| crystal | case | theory | remark | result |
|---|---|---|---|---|
| amorphous GaZnO_x (Ga/Zn = 1/2) | O atom (neighbours Ga at 1.84 Å (which has 4 O), Zn at 1.91 Å (3 O), Zn at 1.92 Å (4 O); 3.41 Å from the defect) at an O vacancy (charge +2; the missing O was bonded to 1 Ga and 3 Zn; nearest metals Zn at 2.3 Å, Zn at 2.8 Å, Zn at 3.3 Å, Zn at 3.3 Å and Zn at 3.6 Å), smeared by 1 eV, energy axis anchored to the peak position measured for ZnO | r2SCAN with a full core hole | not checked against measurements; a learned potential made the glass; includes a lasting rearrangement of the glass | peak cross-section of the O K-edge absorption (1st of 4 peaks) 1.40 Mb; peak cross-section of the O K-edge absorption (2nd of 4 peaks) 0.65 Mb; peak cross-section of the O K-edge absorption (3rd of 4 peaks) 0.51 Mb; peak cross-section of the O K-edge absorption (4th of 4 peaks) 0.55 Mb |
| non-crystalline InGaZnO$_{4}$ formed by cooling at 270 kelvin per picosecond | O atom (neighbours Ga at 1.85 Å (which has 4 O), In at 2.11 Å (5 O), In at 2.13 Å (5 O); 2.42 Å from the defect) at an O vacancy (charge +2; the missing O was bonded to 1 In, 1 Ga and 2 Zn; nearest metals Ga at 2.2 Å, In at 2.4 Å, Zn at 2.7 Å, Zn at 2.9 Å and Ga at 3.3 Å), smeared by 1 eV, energy axis anchored to the peak position measured for ZnO | LAK with a full core hole on r2SCAN geometries | not checked against measurements; a learned potential made the glass | peak cross-section of the O K-edge absorption (1st of 3 peaks) 0.95 Mb; peak cross-section of the O K-edge absorption (2nd of 3 peaks) 0.77 Mb; peak cross-section of the O K-edge absorption (3rd of 3 peaks) 0.80 Mb |
| amorphous GaZnO_x (Ga/Zn = 5/1) | O atom (neighbours Ga at 1.83 Å (which has 4 O), Ga at 1.91 Å (4 O), Zn at 2.00 Å (5 O); 2.59 Å from the defect) at an O vacancy (charge 0; the missing O was bonded to 3 Ga; nearest metals Ga at 1.5 Å, Ga at 1.8 Å, Ga at 2.4 Å, Zn at 3.2 Å and Ga at 3.5 Å), smeared by 1 eV, energy axis anchored to the peak position measured for ZnO | r2SCAN with half a core hole | not checked against measurements; a learned potential made the glass | peak cross-section of the O K-edge absorption (1st of 5 peaks) 1.04 Mb; peak cross-section of the O K-edge absorption (2nd of 5 peaks) 1.18 Mb; peak cross-section of the O K-edge absorption (3rd of 5 peaks) 0.63 Mb; peak cross-section of the O K-edge absorption (4th of 5 peaks) 0.64 Mb; peak cross-section of the O K-edge absorption (5th of 5 peaks) 0.48 Mb |
| amorphous InZnO_x (In/Zn = 1/5) | O atom (neighbours Zn at 1.96 Å (which has 4 O), Zn at 2.01 Å (4 O), Zn at 2.06 Å (4 O), Zn at 2.08 Å (5 O)), melt-quench model no. 3, without defects, 1 eV smearing, energy calibration from the experimental ZnO peak position | r2SCAN with a full core hole | not checked against measurements; a learned potential made the glass | peak cross-section of the O K-edge absorption (1st of 3 peaks) 1.32 Mb; peak cross-section of the O K-edge absorption (2nd of 3 peaks) 0.76 Mb; peak cross-section of the O K-edge absorption (3rd of 3 peaks) 0.48 Mb |